| formula | case | theory | remark | result |
|---|---|---|---|---|
| the reaction Al(C2H5)Cl* → Al(C2H5)* + Cl* on Al/Cu-terminated θ-CuAl2(101) | - | harmonic transition-state theory on optB88-vdW//rev-vdW-DF2 | the same calculation in rev-vdW-DF2 missed its lab check on barriers; the surface itself rearranges | log10 of the forward rate constant in s⁻¹ (200 °C) 8.8; log10 of the forward rate constant in s⁻¹ (300 °C) 9.4; log10 of the forward rate constant in s⁻¹ (400 °C) 9.8; log10 of the backward rate constant in s⁻¹ (300 °C, per site at unit coverages) 10.0 |
| HCOOH(ad) → COOH(ad) + H(ad) on Cp/Ir(211) (Cp precoverage 1.6 × 10¹⁴ cm⁻²) | 1.82 nm² cell | harmonic transition-state theory on rev-vdW-DF2 | this method missed its lab check on clean surfaces' barriers | log10 of the forward rate constant in s⁻¹ (200 °C) 11.3; log10 of the forward rate constant in s⁻¹ (300 °C) 11.5; log10 of the forward rate constant in s⁻¹ (400 °C) 11.6; log10 of the backward rate constant in s⁻¹ (300 °C, per site at unit coverages) 1.4 |
| the reaction Al(acac)(CH3)2* → Al(CH3)2* + acac* on Pt(111) | acac: acetylacetonate | harmonic transition-state theory on optB88-vdW//rev-vdW-DF2 | the same calculation in rev-vdW-DF2 missed its lab check on barriers; a bond is so stretched that an adsorbate may be little more than its pieces; a reactant or product has no intact minimum; further bonds break past the saddle | log10 of the forward rate constant in s⁻¹ (200 °C) 7.1; log10 of the forward rate constant in s⁻¹ (300 °C) 8.4; log10 of the forward rate constant in s⁻¹ (400 °C) 9.3 |
| the reaction BH2Cl* → BH2* + Cl* on Rh(100) | - | harmonic transition-state theory on rev-vdW-DF2 | this method missed its lab check on barriers | log10 of the forward rate constant in s⁻¹ (200 °C) 12.6; log10 of the forward rate constant in s⁻¹ (300 °C) 12.7; log10 of the forward rate constant in s⁻¹ (400 °C) 12.7; log10 of the backward rate constant in s⁻¹ (300 °C, per site at unit coverages) 0.9; log10 of the reaction probability per collision from the gas (300 °C) 0.0 |
| surface reaction CoH(PF3)4_ad → Co(PF3)4_ad + H_ad on Si-terminated CoSi2(111) in the presence of 5.4 coadsorbed Cl per nm² | 1.49 nm² cell | harmonic transition-state theory on optB88-vdW//rev-vdW-DF2 | the same calculation in rev-vdW-DF2 missed its lab check on clean surfaces' barriers; only an estimate, as no saddle converged; may be too fast, as any rise to the separated fragments isn't counted | log10 of the forward rate constant in s⁻¹ (200 °C) 7.6; log10 of the forward rate constant in s⁻¹ (300 °C) 8.5; log10 of the forward rate constant in s⁻¹ (400 °C) 9.1; log10 of the reaction probability per collision from the gas (300 °C, if the layer doesn't block it) -0.8 |
| Si2Cl6(ads) → 2 SiCl3(ads) on Mo3Si(110) (Si-terminated) with a preadsorbed Si coverage of 8.9 nm⁻² | 1.35 nm² cell | harmonic transition-state theory on RPBE//rev-vdW-DF2 | the path may rise further; only an estimate, as no saddle converged; may be too fast, as any rise to the separated fragments isn't counted; the reactant is unbound in this method, so this means little | log10 of the forward rate constant in s⁻¹ (200 °C) 1.5; log10 of the forward rate constant in s⁻¹ (300 °C) 3.4; log10 of the forward rate constant in s⁻¹ (400 °C) 4.7 |
| the reaction CH2CHCH* → CHCHCH* + H* on Si-terminated Mo5Si3(110) | - | harmonic transition-state theory on r2SCAN+rVV10//rev-vdW-DF2 | the same calculation in rev-vdW-DF2 missed its lab check on barriers | log10 of the forward rate constant in s⁻¹ (200 °C) 4.6; log10 of the forward rate constant in s⁻¹ (300 °C) 6.1; log10 of the forward rate constant in s⁻¹ (400 °C) 7.2; log10 of the backward rate constant in s⁻¹ (300 °C, per site at unit coverages) 3.9 |
| bond-breaking step CH3CH2OH* → CH3CHOH* + hydrogen adatom on ruthenium (0001) with a preadsorbed CH2CHCH2 density of 2.9 nm⁻² | 1.02 nm² cell | harmonic transition-state theory on RPBE//rev-vdW-DF2 | the reactant is unbound in this method, so this means little | log10 of the forward rate constant in s⁻¹ (200 °C) 1.0; log10 of the forward rate constant in s⁻¹ (300 °C) 2.9; log10 of the forward rate constant in s⁻¹ (400 °C) 4.3 |